DFT results

At the r2SCAN meta-GGA level, LaYbSe2S (No. 36) (+2.25% uniaxial strain along [010]) shows an electron effective mass of 0.56 m_0.
According to HSE06+BSE, CsRb2CdF5 (No. 71) has a binding energy of the lowest Q = 0 exciton of 1.495 eV, a lowest bright exciton energy of 5.483 eV, an onset energy of strong light absorption (abs. coeff. 10/μm) of 5.357 eV, a reflectance at 589 nm of 4.383 % and a n at 589 nm of 1.530.
At the SevenNet-0 (machine-learned potential) level, Mg2LiAlTe4 (No. 121) shows a volume of 32.6 A^3/atom.
According to GGA-PBEsol, V4Pd5Pt3 (C2) (+3% biaxial strain in the (001) plane) has a volume of 14.4 A^3/atom.
According to vdW-DF-cx, Zr3SSe3Te2 (No. 156) (-2.4% biaxial strain in the (0001) plane) has an average DOS within approximately ±0.2 eV of the Fermi level of 0.275 states/eV per atom, a strain energy of 10.11 meV/atom and a mean in-plane stress (negative in compression) of -2.616 GPa.
At the r2SCAN meta-GGA level, ordered Zr2Al0.5In0.5 (No. 8) shows a density of 6.528 g/cm^3, a mean NN distance of 2.887 angstrom, a lattice parameter a of 11.99 angstrom, a b-axis lattice constant of 9.974 angstrom, a unit-cell edge length c of 10.50 angstrom and an angle between the a and c axes of the conventional cell of 124.8 deg.
At the N12 level, FeCo2Pt4Ni (P2/m) (+0.5% biaxial strain in the (100) plane) shows an average DOS within approximately ±0.2 eV of the Fermi level of 1.181 states/eV per atom, a spin polarization near EF of -60.32 % and a largest single-site spin moment (m_max) of 2.780 μ_B.
According to v2-sregTM, ordered Ta0.5Nb0.5S2 (No. 10) (remark: doubtful: the result may have an error that comes from the set-up or the analysis) has a reflectance at 589 nm of 28.99 %, a n at 589 nm of 1.648 and an imaginary part of the refractive index at 589 nm of 1.507.